Within rSCAN, a neutral H interstitial in Cs2IrPdO6 (P-3m1) (30-atom cell, from the pure elements) (remark: not the ground state; doubtful: it includes the strain energy of another functional's geometry) is found to have a formation energy of -1.00 eV.
Within HSE06, a neutral C vacancy (site 3 of 3) in HfTi5C3N3 (P4mm) (48-atom cell, from the pure elements) (remark: doubtful: it includes the strain energy of another functional's geometry) is found to have a formation energy of 1.05 eV.
Within GGA-PBEsol, a neutral Hf vacancy in HfTi3C2N2 (Pmmm) (32-atom cell, from the pure elements) is found to have a formation energy of 7.08 eV.
Within r²SCAN+D3(BJ), a neutral Zr vacancy defect (next to 6 S) in Sn$_{3}$Zr$_{2}$S$_{5}$Se$_{5}$ (#156) (45-atom supercell, elemental reference states) is found to have a formation energy of 9.47 eV.
Within HSE06, a neutral Pd vacancy defect (site 2 of 5) in intermetallic ScPd$_{14}$Au (#123) (32-atom supercell, elemental reference states) (remark: doubtful: it includes the strain energy of another functional's geometry) is found to have a formation energy of 1.02 eV.
A neutral Ga vacancy defect (site 4 of 4) in Ga$_{4}$InAsSb$_{4}$ (#8) (30-atom supercell, elemental reference states) was studied in GGA-PBEsol (remark: doubtful), where its formation energy equals 1.92 eV.
A neutral Sr vacancy defect (8-fold site) in strontium indium phosphide Sr$_{8}$In$_{2}$P (#2) (33-atom supercell, elemental reference states) was studied in MACE-MPA-0 (machine-learned potential), where its formation energy equals 0.82 eV.
Within r²SCAN, a neutral Mn vacancy defect (next to 4 Ge and 8 Mn) in Mn$_{6}$GeSi (#123) (32-atom supercell, elemental reference states) is found to have a formation energy of 0.87 eV.
A neutral As vacancy defect (site 2 of 2) in Al$_{4}$GaP$_{2}$As$_{3}$ (#119) (50-atom supercell, elemental reference states) was studied in HSE06, where its formation energy equals 4.37 eV.
Within r²SCAN, neutral Au on the Pd site in intermetallic Pd$_{2}$Au$_{3}$In$_{3}$ (#157) (24-atom supercell, elemental reference states) is found to have a formation energy of 0.98 eV.
A neutral C vacancy defect (site 3 of 5) in MgC$_{5}$P$_{2}$H$_{16}$O$_{9}$Cl$_{2}$ (#2) (70-atom supercell, elemental reference states) was studied in HSE06+D3(BJ) (remark: doubtful: it includes the strain energy of another functional's geometry), where its formation energy equals 0.83 eV.
Neutral interstitial He in intermetallic EuCd$_{11}$ (#141) (24-atom supercell, Cd-rich conditions) was studied in PET-OMat-S (machine-learned potential), where its formation energy equals 0.71 eV.